Simulation summary

| Compound | System | Theory | Remark | Result |
|---|---|---|---|---|
| amorphous Si₃N₄ with surface densities of 4.3 NH₂ and 4.3 NH per nm² | reaction Mo(CO)6 → MoC6O6(NH2)* (in which the surface's Si-N bond parts, with what it took from the surface in brackets) at a full inhibitor layer of methanesulfonic acid (bound by MeSO3H + NH2* → CH3SO3* + NH3; 3.4 per nm²), lateral cell area: 1.16 nm² | optB88-vdW//r2SCAN+rVV10 | not checked against measurements; its edge-sharing tetrahedra may be unusually reactive; one patch of a glass that a learned potential made; the slab has a lower form | E(adsorbed products) − E(separated reactants) 0.28 eV |
| clean Si(001)-2×1 | reaction Ge2H6(g) → Ge2H5* + H* (dissociative adsorption) at the two atoms of one dimer (bare Si and bare Si), 2.36 nm² cell | transition-state theory on r2SCAN+rVV10 | this method missed its lab check on barriers | log10 of the rate coefficient in s⁻¹ for crossing the barrier out of the adsorbed state at 800 °C 10.8; log10 of the rate coefficient in s⁻¹ for crossing the barrier out of the adsorbed state at 1000 °C 11.0 |
| gas-phase DEA channel Mo(allyl) + e⁻ → allyl⁻ + Mo | - | r2SCAN-D4//ωB97X-D3(BJ) | not checked against measurements | reaction threshold energy from thermochemistry at 0 K 1.24 eV |
| Ru(0001), with a quarter layer of O in hcp hollows (2×2) | Cl atom (bonded to 3 Ru of the surface) of reacted MoOCl4 (split into Cl3MoO (on O and Ru) and Cl (on Ru)), coverage 0.99 per nm² | RPBE ΔSCF on r2SCAN+rVV10 geometries | not checked against measurements; other products may be lower | BE(Cl 2p3/2) + Φ(adsorbate-free surface) − BE(Cl 2p3/2, Cl bonded to Mo in MoOCl₄ gas) -2.15 eV |